First-principles data

We ran HISS on Re incorporated on the Hf sublattice in monoclinic hafnium oxide (P21/c) (overall spin moment 0 μB when the defect charge is +3, 1 μB when it is +2) (remark: such values missed their lab check) and found that its vertical emission energy if radiative (electron capture at charge +3) is 4.13 eV and its vertical photoionization energy (electron release from charge +2) is 6.10 eV.
We ran HISS on interstitial N in β-Si3N4 (P63/m) (net spin 1 μB at charge +2 and 0 μB at charge +1) (remark: such values missed their lab check) and found that its vertical emission energy if radiative (electron capture at charge +2) is 4.61 eV and its vertical photoionization energy (hole release from charge +2) is 2.01 eV.
When Ni in an interstitial position in 4H-silicon carbide (overall spin moment 1 μB when the defect charge is +1, 0 μB when it is 0) is calculated with HISS (remark: such values missed their lab check), the vertical emission energy if radiative (electron capture at charge +1) is 2.13 eV, the vertical photoionization energy (electron release from charge 0) is 3.05 eV, the vertical emission energy if radiative (hole capture at charge 0) is 0.63 eV and the vertical photoionization energy (hole release from charge +1) is 1.55 eV.
When Pd incorporated on the Si sublattice in alpha-quartz silica (P3221) (overall spin moment 1 μB when the defect charge is +1, 2 μB when it is 0) is calculated with r2SCAN (remark: the spin is unsure; a lower state was found; such energies were too low in their lab check), the vertical emission energy if radiative (electron capture at charge +1) is 5.15 eV and the vertical photoionization energy (hole release from charge +1) is 1.46 eV.
When vanadium in an interstitial position in diamond cubic silicon (overall spin moment 3 μB when the defect charge is +2, 4 μB when it is +1) is calculated with HISS (remark: this level is far from its measurements; such values missed their lab check), the vertical emission energy if radiative (electron capture at charge +2) is 0.78 eV, the vertical photoionization energy (electron release from charge +1) is 0.81 eV, the vertical emission energy if radiative (hole capture at charge +1) is 0.61 eV and the vertical photoionization energy (hole release from charge +2) is 0.64 eV.